Computed values

With PET-OMat-S (machine-learned potential), we obtain for In<sub>7</sub>P<sub>6</sub>Sb (space group R3m, No. 160) a lowest optical-branch frequency at the BZ center (negative for an imaginary mode) of 25.64 cm^-1. Calculations on MgCdNi4Ga2 (space group Cmmm) with PBEsol (remark: doubtful: it relaxed to a cell whose proportions differ from the given one's by over 8%) yield a lowest optical-branch frequency at the BZ center (negative for an imaginary mode) of 75.93 cm^-1. With HSE06, we obtain for HfRuGe (space group P-6m2, No. 187) a lowest optical-branch frequency at the BZ center (negative for an imaginary mode) of 96.62 cm^-1. Calculations on SbVO<sub>4</sub> (space group Cmc2<sub>1</sub>, No. 36) with PET-OMAD-S (machine-learned potential) yield a lowest optical-branch frequency at the BZ center (negative for an imaginary mode) of 68.55 cm^-1. With MACE-MPA-0 (machine-learned potential), we obtain for Co3Pt2Al3 (space group R-3m) a lowest optical-branch frequency at the BZ center (negative for an imaginary mode) of 50.00 cm^-1. With HSE06, we obtain for Sb<sub>2</sub>B<sub>2</sub>P<sub>3</sub>As (space group P3m1, No. 156) a lowest optical-branch frequency at the BZ center (negative for an imaginary mode) of 15.69 cm^-1. Calculations on Ti<sub>6</sub>Y<sub>2</sub>N (space group P-3m1, No. 164) with HSE06 yield a lowest optical-branch frequency at the BZ center (negative for an imaginary mode) of 100.4 cm^-1. Calculations on AsCl3 (space group R-3) (at 6 GPa) with HSE06+D3 yield a lowest optical-branch frequency at the BZ center (negative for an imaginary mode) of 78.83 cm^-1. With HSE06, we obtain for Hf<sub>2</sub>TiO (space group Cc, No. 9) a lowest optical-branch frequency at the BZ center (negative for an imaginary mode) of 84.60 cm^-1. With PET-OMat-S (machine-learned potential), we obtain for B<sub>2</sub>Al<sub>5</sub>As<sub>4</sub>P<sub>3</sub> (space group R3m, No. 160) a lowest optical-branch frequency at the BZ center (negative for an imaginary mode) of 45.89 cm^-1. Calculations on Ti<sub>2</sub>V<sub>3</sub>Cu (space group R-3m, No. 166) with SevenNet-0 (machine-learned potential) yield a lowest optical-branch frequency at the BZ center (negative for an imaginary mode) of 104.8 cm^-1. Calculations on MoCu<sub>2</sub>Co (space group Cmcm, No. 63) with MACE-MPA-0 (machine-learned potential) yield a lowest optical-branch frequency at the BZ center (negative for an imaginary mode) of 59.34 cm^-1. With r²SCAN, we obtain for RhCd<sub>3</sub>Cu<sub>4</sub> (space group I4/mmm, No. 139) a lowest optical-branch frequency at the BZ center (negative for an imaginary mode) of 71.13 cm^-1. With PET-OMAD-S+D3(BJ) (machine-learned potential), we obtain for CBrN (space group P4/nmm) (at 1.5 GPa) a lowest optical-branch frequency at the BZ center (negative for an imaginary mode) of 83.57 cm^-1. Calculations on Ta3Ni (space group Pm-3n) with MACE-MPA-0 (machine-learned potential) yield a lowest optical-branch frequency at the BZ center (negative for an imaginary mode) of 74.51 cm^-1. Calculations on Sc2Pd3Au4 (space group C2/m) with PBEsol yield a lowest optical-branch frequency at the BZ center (negative for an imaginary mode) of 68.54 cm^-1. Calculations on MnRh<sub>3</sub>Al<sub>2</sub> (space group P4/mmm, No. 123) with PBEsol (remark: not the ground state) yield a lowest optical-branch frequency at the BZ center (negative for an imaginary mode) of 115.1 cm^-1. Calculations on C<sub>8</sub>H<sub>18</sub>N<sub>2</sub>O<sub>4</sub> (space group C2/m, No. 12) (pressure: 4.5 GPa) with HSE06+D3(BJ) yield a lowest optical-branch frequency at the BZ center (negative for an imaginary mode) of -110.7 cm^-1. With PBEsol, we obtain for PbMn<sub>2</sub>S<sub>6</sub> (space group P-31m, No. 162) (remark: not the ground state) a lowest optical-branch frequency at the BZ center (negative for an imaginary mode) of 49.95 cm^-1. Calculations on Pb<sub>2</sub>MgHgS<sub>4</sub> (space group Pmm2, No. 25) with PBEsol yield a lowest optical-branch frequency at the BZ center (negative for an imaginary mode) of -87.86 cm^-1. With r²SCAN+D3(BJ), we obtain for urea (CH4N2O) (space group P-421m) a lowest optical-branch frequency at the BZ center (negative for an imaginary mode) of 48.29 cm^-1. Calculations on SrZnF<sub>4</sub> (space group Cmcm, No. 63) with PET-MAD-S 1.6 (machine-learned potential) yield a lowest optical-branch frequency at the BZ center (negative for an imaginary mode) of -125.7 cm^-1. Calculations on YRu<sub>12</sub>B<sub>6</sub> (space group R-3m, No. 166) with MACE-MPA-0 (machine-learned potential) yield a lowest optical-branch frequency at the BZ center (negative for an imaginary mode) of 72.16 cm^-1. Calculations on YScN2 (space group C2) with MACE-MPA-0+D3(BJ) (machine-learned potential) yield a lowest optical-branch frequency at the BZ center (negative for an imaginary mode) of 162.3 cm^-1. With MACE-MPA-0 (machine-learned potential), we obtain for Cu<sub>7</sub>PtIn (space group Imm2, No. 44) a lowest optical-branch frequency at the BZ center (negative for an imaginary mode) of 83.92 cm^-1. Calculations on ScMnF<sub>5</sub> (space group C2/c, No. 15) with PBEsol yield a lowest optical-branch frequency at the BZ center (negative for an imaginary mode) of 14.44 cm^-1. With PBEsol, we obtain for a 2D sheet of SnS<sub>2</sub> (in-plane ε<sub>xx</sub> = ε<sub>yy</sub> = +2.4%) a lowest optical-branch frequency at the BZ center (negative for an imaginary mode) of 191.0 cm^-1. With PBEsol, we obtain for HgPbSe (space group P3m1) a lowest optical-branch frequency at the BZ center (negative for an imaginary mode) of 59.93 cm^-1. Calculations on WCd6 (space group Fm-3m) with PET-OMAD-S (machine-learned potential) yield a lowest optical-branch frequency at the BZ center (negative for an imaginary mode) of 37.29 cm^-1. Calculations on Co<sub>2</sub>NiSn (space group P4/mmm, No. 123) with PBEsol yield a lowest optical-branch frequency at the BZ center (negative for an imaginary mode) of 110.9 cm^-1. Calculations on Pd<sub>3</sub>Pt<sub>2</sub>Ni<sub>3</sub> (space group R3m, No. 160) with EAM (force field) yield a lowest optical-branch frequency at the BZ center (negative for an imaginary mode) of 31.23 cm^-1. Calculations on Ba<sub>9</sub>Te<sub>2</sub>SeC<sub>9</sub> (space group P-62m, No. 189) with SevenNet-l3i5 (machine-learned potential) yield a lowest optical-branch frequency at the BZ center (negative for an imaginary mode) of 28.80 cm^-1.